Calculated properties

Crystal	Symmetry	Functional	Remark	Result
monoclinic HgCd5O6	C2/m	r2SCAN + spin-orbit coupling	The undoped crystal's own electrons and holes change the coefficient by 10 μV/K or more up to 10²¹ per cm³ at 300 K, up to 10²¹ at 600 K and up to 10²¹ at 900 K, and the second set's often at heavier doping and lower temperature too. Those values hang on the overlap, and on giving electrons and holes the same relaxation time. r2SCAN can close a real gap	300 K undoped thermopower along the axis of third-highest σ -25 uV/K; 600 K undoped thermopower along the axis of third-highest σ -5 uV/K; 900 K undoped thermopower along the axis of third-highest σ -26 uV/K
hexagonal ErAgPb	P-62m	r2SCAN + spin-orbit coupling	The undoped crystal's own electrons and holes change the coefficient by 10 μV/K or more up to 10²⁰ per cm³ at 300 K, up to 10²¹ at 600 K and up to 10²¹ at 900 K, and the second set's often at heavier doping and lower temperature too. Those values, of which some even have their sign reversed, hang on the overlap, and on giving electrons and holes the same relaxation time. r2SCAN can close a real gap. In the DFT code and without spin-orbit coupling, HSE06 gives these bands no gap	thermoelectric power of the undoped crystal at room temperature -14 uV/K; thermoelectric power of the undoped crystal at 600 K -12 uV/K; thermoelectric power of the undoped crystal at 900 K -4 uV/K
monoclinic Ge2AsS2	C2/m	r2SCAN + spin-orbit coupling	The undoped crystal's own electrons and holes change the coefficient by 10 μV/K or more up to 10²¹ per cm³ at 300 K, up to 10²¹ at 600 K and up to 10²¹ at 900 K, and the second set's often at heavier doping and lower temperature too. Those values hang on the overlap, and on giving electrons and holes the same relaxation time. r2SCAN can close a real gap. HSE06 gives these bands no gap	thermoelectric power of the undoped crystal at room temperature 6 uV/K; thermoelectric power of the undoped crystal at 600 K 11 uV/K; thermoelectric power of the undoped crystal at 900 K 15 uV/K
hexagonal Nd2Zn6Ge3	P-62m	r2SCAN + spin-orbit coupling	The undoped crystal's own electrons and holes change the coefficient by 10 μV/K or more up to 10²⁰ per cm³ at 300 K, up to 10²¹ at 600 K and up to 10²¹ at 900 K, and the second set's often at heavier doping and lower temperature too. Those values, of which some even have their sign reversed, hang on the overlap, and on giving electrons and holes the same relaxation time. r2SCAN can close a real gap	thermoelectric power of the undoped crystal at room temperature -17 uV/K; thermoelectric power of the undoped crystal at 600 K -16 uV/K; thermoelectric power of the undoped crystal at 900 K -9 uV/K
orthorhombic ZrPdSi	Pnma	r2SCAN + spin-orbit coupling	The undoped crystal's own electrons and holes change the coefficient by 10 μV/K or more up to 10²¹ per cm³ at 300 K, up to 10²¹ at 600 K and up to 10²¹ at 900 K, and the second set's often at heavier doping and lower temperature too. Those values, of which some even have their sign reversed, hang on the overlap, and on giving electrons and holes the same relaxation time. HSE06 gives these bands no gap	thermopower S (undoped, c direction, 300 K) -35 uV/K; thermopower S (undoped, c direction, 600 K) -32 uV/K; thermopower S (undoped, c direction, 900 K) -47 uV/K
monoclinic Cu3AsSe3S	Cm	r2SCAN + spin-orbit coupling	The undoped crystal's own electrons and holes change the coefficient by 10 μV/K or more up to 10²¹ per cm³ at 300 K, up to 10²¹ at 600 K and up to 10²¹ at 900 K, and the second set's often at heavier doping and lower temperature too. Those values hang on the overlap, and on giving electrons and holes the same relaxation time. r2SCAN can close a real gap. HSE06 gives these bands no gap	300 K undoped thermopower along the axis of third-highest σ 45 uV/K; 600 K undoped thermopower along the axis of third-highest σ 76 uV/K; 900 K undoped thermopower along the axis of third-highest σ 94 uV/K
BaLaAgTe2S	Cmcm	r2SCAN + spin-orbit coupling	-	thermoelectric power of the undoped crystal at 600 K -120 uV/K; thermoelectric power of the undoped crystal at 900 K -113 uV/K
rhombohedral RhNb3(PO4)6	R3	r2SCAN + spin-orbit coupling	The undoped crystal's own electrons and holes change the coefficient by 10 μV/K or more up to 10¹⁸ per cm³ at 900 K, and the second set's often at heavier doping and lower temperature too. Those values hang on the gap, and on giving electrons and holes the same relaxation time. r2SCAN usually makes a gap too narrow. HSE06 gives these bands a gap of 3.23 eV; The holes are so heavy that they may hop rather than move in bands, which the calculation assumes	thermoelectric power of the undoped crystal at 900 K -1112 uV/K
monoclinic BaAg2SiTe2Se2	C2	r2SCAN + spin-orbit coupling	The undoped crystal's own electrons and holes change the coefficient by 10 μV/K or more up to 10¹⁸ per cm³ at 600 K and up to 10¹⁹ at 900 K, and the second set's often at heavier doping and lower temperature too. Those values hang on the gap, and on giving electrons and holes the same relaxation time. r2SCAN usually makes a gap too narrow. HSE06 gives these bands a gap of 0.93 eV	thermoelectric power of the undoped crystal at room temperature 92 uV/K; thermoelectric power of the undoped crystal at 600 K 52 uV/K; thermoelectric power of the undoped crystal at 900 K 42 uV/K
β-ZrI2	-	HSE06 + spin-orbit coupling	-	intrinsic Seebeck coefficient along the a axis at 600 K -384 uV/K; intrinsic Seebeck coefficient along the a axis at 900 K -248 uV/K; Seebeck coefficient along b at zero doping and T = 600 K 341 uV/K; Seebeck coefficient along b at zero doping and T = 900 K 242 uV/K; thermopower S (undoped, c direction, 600 K) 661 uV/K; thermopower S (undoped, c direction, 900 K) 472 uV/K
ErHCl	R-3m	r2SCAN + spin-orbit coupling	The undoped crystal's own electrons and holes change the coefficient by 10 μV/K or more up to 10²⁰ per cm³ at 300 K, up to 10²⁰ at 600 K and up to 10²¹ at 900 K, and the second set's often at heavier doping and lower temperature too. Those values, of which some even have their sign reversed, hang on the overlap, and on giving electrons and holes the same relaxation time. r2SCAN can close a real gap. In the DFT code and without spin-orbit coupling, HSE06 gives these bands no gap	intrinsic Seebeck coefficient along the a axis at room temperature -23 uV/K; intrinsic Seebeck coefficient along the a axis at 600 K -32 uV/K; intrinsic Seebeck coefficient along the a axis at 900 K -35 uV/K; thermopower S (undoped, c direction, 300 K) -39 uV/K; thermopower S (undoped, c direction, 600 K) -76 uV/K; thermopower S (undoped, c direction, 900 K) -98 uV/K
monoclinic CaP2	P2_1/c	r2SCAN + spin-orbit coupling	The undoped crystal's own electrons and holes change the coefficient by 10 μV/K or more up to 10¹⁸ per cm³ at 900 K, and the second set's often at heavier doping and lower temperature too. Those values hang on the gap, and on giving electrons and holes the same relaxation time. r2SCAN usually makes a gap too narrow. HSE06 gives these bands a gap of 1.52 eV	thermoelectric power of the undoped crystal at 600 K 77 uV/K; thermoelectric power of the undoped crystal at 900 K 26 uV/K
orthorhombic HgZn3Se4	Pmn2_1	HSE06 + spin-orbit coupling	-	intrinsic Seebeck coefficient along the a axis at 900 K -634 uV/K; Seebeck coefficient along b at zero doping and T = 900 K -660 uV/K; thermopower S (undoped, c direction, 900 K) -733 uV/K
orthorhombic SrMgSn	Pnma	r2SCAN + spin-orbit coupling	The undoped crystal's own electrons and holes change the coefficient by 10 μV/K or more up to 10¹⁹ per cm³ at 300 K, up to 10²⁰ at 600 K and up to 10²⁰ at 900 K, and the second set's often at heavier doping and lower temperature too. Those values, of which some even have their sign reversed, hang on the overlap, and on giving electrons and holes the same relaxation time. r2SCAN can close a real gap. HSE06 gives these bands no gap	thermoelectric power of the undoped crystal at room temperature -29 uV/K; thermoelectric power of the undoped crystal at 600 K -45 uV/K; thermoelectric power of the undoped crystal at 900 K -46 uV/K
orthorhombic Ba2CaPd3O6	Fmmm	r2SCAN + spin-orbit coupling	-	intrinsic Seebeck coefficient along the a axis at 900 K -106 uV/K; Seebeck coefficient along b at zero doping and T = 900 K -734 uV/K; thermopower S (undoped, c direction, 900 K) 302 uV/K
1T-ZrSe2	-	HSE06 + spin-orbit coupling	-	thermoelectric power of the undoped crystal at 600 K 12 uV/K; thermoelectric power of the undoped crystal at 900 K -2 uV/K